compound & symmetry & case & method & surface energy [J/m2] \\
\hline
Hg$_3$BeTe$_4$(110) & I-42m & - & r2SCAN+rVV10 & 0.3 \\
KGeP(10-10) & P6$_3$mc & - & r2SCAN & 0.5 \\
Sc$_4$SbTe$_3$(001) & I4/mmm & - & r2SCAN+rVV10 & 0.6 \\
scheelite-type yttrium orthovanadate(211) & - & - & r2SCAN & 1.0 \\
AgZn$_2$InSe$_4$(101) & I-42m & - & r2SCAN+rVV10 & 0.6 \\
Hf$_5$AgBi$_3$(10-10) & P6$_3$/mcm & - & r2SCAN & 1.0 \\
Ti$_3$Se$_4$(10-10) & P6$_3$/m & - & r2SCAN & 0.6 \\
Ag$_2$AlBS$_4$(101) & I-4 & - & r2SCAN & 0.4 \\
Ti5Al2C3 & R-3m & (01-12) surface & r2SCAN & 2.1 \\
K2TiS3 & C2/c & (31-1) surface & r2SCAN & 0.2 \\
strontium aluminate(010) & P2$_1$ & - & r2SCAN & 1.5 \\
Ti$_6$Ga$_2$N(100) & P4/mmm & - & r2SCAN & 1.8 \\